transition-state theory on HSE06-D3(BJ)//r²SCAN+rVV10 predicts that the reaction O-H* + GeCl4 → O-GeCl3* + HCl on dehydrated amorphous SiO2 with 1.4 free OH groups per nm² and strained, exposed Si atoms (supercell area 1.45 nm², p_gas = 10 Pa) (remark: r2SCAN+rVV10 missed its lab check on sticking probabilities; one patch of a glass that a learned potential made; the slab has a lower form) has a log10(net TOF / s⁻¹) at 150 °C, without competing reactions of -6.0, a log10(net TOF / s⁻¹) at 250 °C, without competing reactions of -5.0, a log10(net TOF / s⁻¹) at 350 °C, without competing reactions of -4.2 and a log10(net TOF / s⁻¹) at 450 °C, without competing reactions of -3.7.